{"compound": "m-HfO₂(1̄11) fluorinated to 18.3 F atoms/nm²", "system": "one impact of a neutral 25 eV F atom, incidence along the surface normal, impact parameter 1.14 Å with respect to F at height 1.0 Å and 1.30 Å with respect to Hf at depth 0.5 Å, surface temperature 0 K, depth counted downward from the top host atom", "method": "r²SCAN molecular dynamics", "remark": "one trajectory, not a mean", "nearest-neighbor distance d_NN of the projectile at 0.6 fs [Å]": 2.82, "nearest-neighbor distance d_NN of the projectile at 4.5 fs [Å]": 2.26, "nearest-neighbor distance d_NN of the projectile at 8.5 fs [Å]": 1.75, "nearest-neighbor distance d_NN of the projectile at 12.6 fs [Å]": 1.39, "nearest-neighbor distance d_NN of the projectile at 17 fs [Å]": 1.53, "nearest-neighbor distance d_NN of the projectile at 21.6 fs [Å]": 1.76}
{"compound": "bare Pt(111) slab", "system": "one impact of a neutral 4 eV Xe atom, θ_i = 45° from the normal, impact parameters b_1 = 1.40 Å and b_2 = 1.12 Å (both top-layer Pt), T_s = 0 K, depth = 0 at the topmost host atom, negative above", "method": "r²SCAN molecular dynamics", "remark": "one trajectory, not a mean", "nearest-neighbor distance d_NN of the projectile at 160.8 fs [Å]": 2.45, "nearest-neighbor distance d_NN of the projectile at 172.8 fs [Å]": 2.45, "nearest-neighbor distance d_NN of the projectile at 244.8 fs [Å]": 2.98, "nearest-neighbor distance d_NN of the projectile at 316.8 fs [Å]": 3.57, "nearest-neighbor distance d_NN of the projectile at 352.8 fs [Å]": 4.02, "nearest-neighbor distance d_NN of the projectile at 424.8 fs [Å]": 4.57}
{"compound": "initially clean Si(100)-p(2×2) buckled-dimer surface with Cl at a coverage of 10.2 × 10¹⁴ cm⁻²", "system": "one impact of a neutral 25 eV Ar atom, incident along the normal, aimed at a point 0.1 Å from the middle of the widest gap between the top atoms, on a line that passes 0.29 Å from Cl 1.1 Å below the top and 0.60 Å from Si 3.0 Å below the top, slab at 0 K, depths below the host's highest atom, negative above it", "method": "r²SCAN molecular dynamics", "remark": "one trajectory, not a mean", "nearest-neighbor distance d_NN of the projectile at 60.1 fs [Å]": 3.00, "nearest-neighbor distance d_NN of the projectile at 91.1 fs [Å]": 2.71, "nearest-neighbor distance d_NN of the projectile at 164.9 fs [Å]": 3.55, "nearest-neighbor distance d_NN of the projectile at 200.9 fs [Å]": 3.75, "nearest-neighbor distance d_NN of the projectile at 236.9 fs [Å]": 3.83, "nearest-neighbor distance d_NN of the projectile at 308.9 fs [Å]": 3.99}
{"compound": "bare W(100)", "system": "one impact of a neutral 15 eV He atom, incident along the normal, on a line that passes 0.81 Å from W at the top and 1.67 Å from W 1.5 Å below the top, slab at 0 K, depths below the host's highest atom, negative above it", "method": "r²SCAN molecular dynamics", "remark": "one trajectory, not a mean", "nearest-neighbor distance d_NN of the projectile at 14.1 fs [Å]": 1.64, "nearest-neighbor distance d_NN of the projectile at 16.8 fs [Å]": 2.09, "nearest-neighbor distance d_NN of the projectile at 22.5 fs [Å]": 1.36, "nearest-neighbor distance d_NN of the projectile at 28.5 fs [Å]": 1.98, "nearest-neighbor distance d_NN of the projectile at 31.1 fs [Å]": 2.57, "nearest-neighbor distance d_NN of the projectile at 36.1 fs [Å]": 3.67}
{"compound": "graphite (0001)", "system": "one impact of a neutral 42 eV Ar atom, normal incidence, impact parameters 0.08 and 1.36 Å to two top-layer C atoms, slab at 0 K, depth measured from the topmost host atom, positive inward", "method": "r²SCAN molecular dynamics", "remark": "one trajectory, not a mean", "nearest-neighbor distance d_NN of the projectile at 50 fs [Å]": 2.40, "nearest-neighbor distance d_NN of the projectile at 83 fs [Å]": 2.31, "nearest-neighbor distance d_NN of the projectile at 96.4 fs [Å]": 2.71, "nearest-neighbor distance d_NN of the projectile at 107.9 fs [Å]": 3.26, "nearest-neighbor distance d_NN of the projectile at 118.8 fs [Å]": 3.60, "nearest-neighbor distance d_NN of the projectile at 130.6 fs [Å]": 3.86}